DFT results

| compound | space group | system | theory | calculated bandgap energy [eV] | expt. |
|---|---|---|---|---|---|
| CoPTe(010) slab | P2_1/c | 14.4 Å slab | r2SCAN | 0.00 | - |
| RhAsS | Pca21 | (010) surface, 5.8 Å film | HSE06 | 0.88 | bulk RhAsS (phase not stated): band gap 1.2 eV |
| Mg3MoN3(001) slab | Cmcm | 11.1 Å slab | r2SCAN | 0.00 | - |
| MgZn3STe3 | Amm2 | - | M06-2X | 3.93 | - |
| Hf4Ni4BiSb3 | Fmm2 | - | r²SCAN+D3(BJ) | 0.00 | - |
| Ba3Ag2Sn2 | - | thin film exposing the (001) face, ~8 Å thick, indexed on the ordered crystal's axes, outermost Sn replaced by Pb | HSE06 | 0.00 | - |
| Rh4Cu(110) slab | I4/m | 4.2 Å slab | HISS | 0.00 | - |
| RhAg2F8 | C2/m | (100) surface, 4.8 Å film | HSE06 | 0.00 | - |